DFT results

With HSE06 ΔSCF on r2SCAN+rVV10 geometries, we obtain for a C atom (bonded to H, C and N; one of 2 alike) of intact adsorbed imidazole on am-SiO2 with a surface F concentration of 4.1 at./nm² (surface concentration Γ = 0.69 nm⁻²) (remark: its lab check passed, but had no case like this; one small patch, and a learned potential made the glass; the surface is metastable, as it has a lower form) a C 1s BE (vs. E_vac of the adsorbate-free surface, one-point calibration to experiment) of 292.24 eV.